DFT results

r2SCAN ΔSCF run on monoclinic zirconium oxide [P21/c, monoclinic], vacancy–Cl defect pair (VO–ClO), charge -1, on the O site with 3 Zr at 2.05 to 2.16 Å, atom: O with 4 Zr at 2.16 to 2.30 Å, 3.0 Å from the defect (remark: such values missed their lab check) finished: O 1s XPS chemical shift vs. the equivalent site in the defect-free crystal = -0.43 eV, O 1s XPS chemical shift vs. the mean of all oxygen sites in the defect-free crystal = -0.20 eV, initial-state contribution to the O 1s core-level shift relative to the same site in the perfect crystal = -0.29 eV, final-state contribution to the O 1s core-level shift relative to the same site in the perfect crystal = -0.14 eV
r2SCAN+rVV10 run on a vacancy of O at the 180° domain wall on (010) in polar orthorhombic (Pca21) HfO2, with the tetragonal pattern kept and the polar layers in register, at -2% biaxial strain across the polar axis, charge +2, defect at (0.25, 0.75, 0.25) of the non-polar parent's cell, 3-fold O site, one defect per 52 Å² of wall, wall moving with oxygen staying in its cation tetrahedron (remark: not checked against measurements) finished: total barrier to moving the same area of domain wall with no defect present = 0.163 eV
r2SCAN meta-GGA run on 4H-carborundum [P63mc, hexagonal], Si–S defect pair (SiC–SC), 4H polytype, charge 0, C1 symmetry, atom: the defect's Si, with 4 Si as neighbours finished: largest principal self-force constant with all other atoms frozen = 30.1 eV/Å², second-largest eigenvalue of the single-atom Hessian (all other atoms frozen) = 28.1 eV/Å², on-site force constant along the softest direction (all other atoms fixed) = 25.7 eV/Å²
r2SCAN+rVV10//rev-vdW-DF2 run on adlayer of dmbd on Al/Ru-terminated RuAl(110), 1.01 nm² cell, dmbd: 2,3-dimethylbutadiene (remark: not checked against measurements; at best metastable in rev-vdW-DF2; a forced packing, past saturation; the slab's lower magnetic state isn't used) finished: mean adsorption energy per adsorbate at 4.9 per nm² (negative values mean binding) = -0.09 eV
PBE0-D3(BJ)//ωB97X-D3(BJ) (ωB97X-V for some structures) run on an intermediate of the gas-phase ligand exchange Co(CH2CHCH2)(CO)3 + TiCl4 → CoCl(CO)3 + Ti(CH2CHCH2)Cl3, singlet, with both the old and the new bonds (remark: not checked against measurements) finished: ΔH(298 K) relative to separated reactants = 38.0 kJ mol⁻¹
HSE06 hybrid DFT run on hexagonal lanthanum(III) oxide, N–Ge defect pair (NO–GeLa), charge +3, spin 1/2, on the O site with 4 La at a mean 2.39 Å, about C1 symmetry, nucleus: La with 6 O at 2.29 to 2.76 Å and 1 N at 2.71 Å, 2.71 Å from the atom with the most spin (remark: the isotropic part lacks core polarization) finished: principal ¹³⁹La hyperfine coupling of smallest magnitude = 2.49 MHz, intermediate-magnitude principal value of the ¹³⁹La hyperfine tensor = -8.54 MHz, principal ¹³⁹La hyperfine coupling of largest magnitude = -10.6 MHz
transition-state theory on rev-vdW-DF2//r2SCAN+rVV10 run on bare β-Ga2O3(010), etch step *Ga + *OH + HBr(g) → *Ga-Br + H2O(g) (HBr turning OH into H2O; once the site has reacted with 1 HBr), 1.37 nm² cell (remark: not checked against measurements; a barrierless path may exist; the barrier may be largely the molecule's release from another site; the surface is metastable, as it has a lower form) finished: log10 of the reaction rate per free site in s⁻¹ from the gas phase at 1 Torr and 25 °C = 4.4, log10 of the reaction rate per free site in s⁻¹ from the gas phase at 1 Torr and 250 °C = 3.6, log10 of the reaction rate per free site in s⁻¹ from the gas phase at 1 Torr and 600 °C = 3.3, log10 of the rate constant in s⁻¹ for reaction from the adsorbed state at 25 °C = 5.3, log10 of the rate constant in s⁻¹ for reaction from the adsorbed state at 250 °C = 8.3, log10 of the rate constant in s⁻¹ for reaction from the adsorbed state at 600 °C = 9.9
HSE06 on r2SCAN geometries run on a-Ga-Zn-O (cation ratio Ga:Zn = 1:2), Zn atom (bonded to 4 O; 3.18 Å from the defect) at interstitial H (charge +1; as a hydroxyl; nearest metals Zn at 2.3 Å, Zn at 2.5 Å, Ga at 2.6 Å, Zn at 2.8 Å and Ga at 2.9 Å) (remark: such values missed their lab check; a learned potential made the glass; includes a lasting rearrangement of the glass) finished: ⁶⁷Zn NQCC (C_Q) = 23.7 MHz
r2SCAN meta-GGA run on In-Ga-Zn oxide (amorphous, 1:4:1 metal atomic ratio), Ga atom (neighbours O at 1.89, 1.91, 1.99 and 2.06 Å; H at 1.58 Å; nearest metal In at 2.99 Å; 1.58 Å from the defect) at an O vacancy holding one H (charge -1; as H on metal; the missing O was bonded to 2 Ga; nearest metals Ga at 1.9 Å, Ga at 2.3 Å, Zn at 2.6 Å, Ga at 2.9 Å and Zn at 3.0 Å) (remark: such values missed their lab check; a learned potential made the glass; metals trap two of the electrons, and in HSE06 such forms are almost never as stable as charge +1) finished: ⁷¹Ga quadrupole coupling constant (C_Q) = -20.0 MHz, asymmetry parameter of the nuclear quadrupole interaction = 0.10
DFT (PBEsol) run on amorphous SiO2 with 4.1 OH/nm², band of the O-H stretch of weakly hydrogen-bonded OH bonded to Si (one mode per cell) at the reacting site after the step O-H* + O-Ru(EtCp)* → (O)2Ru* + EtCpH (earlier: Ru(EtCp)(dmpd) binds at O-H and loses dmpd as Hdmpd; dmpd = 2,4-dimethylpentadienyl), 1.5 nm² surface cell (remark: one small patch, and a learned potential made the glass; the product may have lower forms) finished: average interatomic distance in the bonds that stretch = 0.976 angstrom
ωB97M-V//ωB97X-D3(BJ) run on SiHCl2OH + H2O → SiCl2(OH)2 + H2 (gas-phase protonolysis) finished: enthalpy of reaction at 298 K = -100.1 kJ mol⁻¹, reaction Gibbs free energy (T = 100 °C, p = 1 bar) = -89.4 kJ mol⁻¹, reaction Gibbs free energy (T = 200 °C, p = 1 bar) = -86.9 kJ mol⁻¹, reaction Gibbs free energy (T = 300 °C, p = 1 bar) = -84.8 kJ mol⁻¹, reaction Gibbs free energy (T = 400 °C, p = 1 bar) = -82.8 kJ mol⁻¹
RPBE run on Sn located at the Σ5 (001) twist grain boundary of fcc Rh, solute coverage of one atom per 0.72 nm² (remark: only its sign in r2SCAN was checked against measurements) finished: Rice-Wang change in work of separation per solute atom, solute at its most stable site on either fracture surface (negative if embrittling) = -0.81 eV